Simulation summary

- CuK$_2$NbSe$_4$(1 0 0) slab (Fddd), film thickness 7.1 Å: PBEsol (remark: doubtful: a missing or small moment may come from starting with too little spin, or none) surface energy 0.96 J/m²